At the RPBE level, neutral Mn_Co in CoMnTi2 [#225] (32-atom supercell) shows a DOS within ~0.4 eV of E_F of 0.581 states/eV per atom. According to rVV10, Ga_Ge in MoWGeSi3 [#8] (x_Ga = 16.7%) has a DOS within ~0.4 eV of E_F of 0.201 states/eV per atom.